Calculated properties

r2SCAN ΔSCF on r2SCAN+rVV10 geometries predicts that a surface Hf atom (bonded to 6 O; 0.8 Å below the adsorbate-free surface's top heavy atom) beside intact adsorbed SiMe3Cl on bare monoclinic HfO2(001) (coverage 0.95 per nm²) (remark: its lab check passed, but had no case like this; the surface is metastable, as it has a lower form; at best metastable, as a reacted form is lower; a bond of the surface opens; less sure for a transition metal in a compound) has a core-level Hf 4f7/2 binding-energy shift (relative to the substrate's own line) of -0.21 eV, an initial-state part of the Hf 4f7/2 shift (relative to the substrate's own line) of -0.34 eV and a final-state (screening) part of the Hf 4f7/2 shift (relative to the substrate's own line) of 0.13 eV.
r2SCAN+rVV10 predicts that the band of the rock of SiH3 bonded to Ge (2 modes per cell) at the reacting site after the step SiH3CH3(g) → SiH3* + CH3* (at the two atoms of one dimer (bare Si and bare Ge)) on Si(001)-(2×1):H surface (termination intact outside the sites involved) (2.4 nm² supercell) (remark: not checked against measurements; the product may have lower forms) has an infrared intensity (per cell, field normal to the surface) of 0.6 km/mol.
collision-limit rate theory on PBE0-D3(BJ)//ωB97X-D3(BJ) gives the bimolecular gas-phase exchange Hf(CH3)3Cl + Al(CH3)3 → Hf(CH3)4 + Al(CH3)2Cl (remark: not checked against measurements; no saddle was found, and the real rate may be far lower) a log10 of an upper bound on the rate constant in cm³ molecule⁻¹ s⁻¹ (100 °C, high-pressure limit) of -15.6, a log10 of an upper bound on the rate constant in cm³ molecule⁻¹ s⁻¹ (200 °C, high-pressure limit) of -14.2, a log10 of an upper bound on the rate constant in cm³ molecule⁻¹ s⁻¹ (300 °C, high-pressure limit) of -13.4 and a log10 of an upper bound on the rate constant in cm³ molecule⁻¹ s⁻¹ (400 °C, high-pressure limit) of -12.7.
DD-r2SCAN predicts that Tc on In's site in bixbyite In2O3 [Ia-3] (on the In site with 6 O neighbours at a mean 2.19 Å, net spin 1 μB at charge +3 and 2 μB at charge +2) (remark: the host also self-traps holes; such values missed their lab check) has a vertical emission energy if radiative (hole capture at charge +2) of 0.06 eV and a vertical photoionization energy (hole release from charge +3) of 2.14 eV.
r2SCAN+rVV10 gives the band of the skeletal bend at N bonded to two C and two Mo (mixed with the skeletal bend at Mo bonded to 10 Mo and N; one mode per cell) at the reacting site after the step SiH3(NiPr2) → SiH3* + NiPr2* on pristine Mo(110) (1.1 nm² supercell) (remark: the product may have lower forms) a share of the named motion in the band of 52 %.
optB88-vdW//rev-vdW-DF2 predicts that Cu(P(CH3)3)(acac) adsorbed on Al-terminated θ-CuAl2(001) precovered with 16.4 H per nm² (1.83 nm² cell, acac: acetylacetonate) (remark: the same calculation in rev-vdW-DF2 missed its lab check on clean surfaces; the surface itself rearranges; a bond is so stretched that an adsorbate may be little more than its pieces; the layer rearranges into a higher form than its reference, and a lower one may exist; an adsorbed state may be short-lived; it may split as it lands; may include a further rebuilding of the surface; the clean surface was searched harder than the layer) has a change in adsorption energy from the clean surface (positive if weaker) of 1.86 eV.
PBEsol on r2SCAN geometries predicts that substitutional yttrium on the niobium site (YNb) in Nb2N [P-31m, trigonal] (remark: not checked against measurements) has a solution energy (against bulk Y and bulk Nb) of 0.54 eV.
collision-limit rate theory on CCSD(T)//ωB97X-D3(BJ) gives the gas-phase ligand substitution of RuCl2(CO)3 with SiH3N(CH3)2, giving Ru(N(CH3)2)Cl(CO)3 and releasing SiH3Cl (remark: not checked against measurements; no saddle was found, and the real rate may be far lower; the pair may be trapped as a complex) a log10 of an upper bound on the rate constant in cm³ molecule⁻¹ s⁻¹ (100 °C, high-pressure limit) of -9.5, a log10 of an upper bound on the rate constant in cm³ molecule⁻¹ s⁻¹ (200 °C, high-pressure limit) of -9.5, a log10 of an upper bound on the rate constant in cm³ molecule⁻¹ s⁻¹ (300 °C, high-pressure limit) of -9.5 and a log10 of an upper bound on the rate constant in cm³ molecule⁻¹ s⁻¹ (400 °C, high-pressure limit) of -9.6.